Simulation summary

[ωB97M-V//ωB97X-D3(BJ)] gaseous Se(OH)(OtBu), name: (tert-butoxo)(hydroxo)selenium: cation relaxation energy (E_relaxed − E_neutral geometry) = -0.45 eV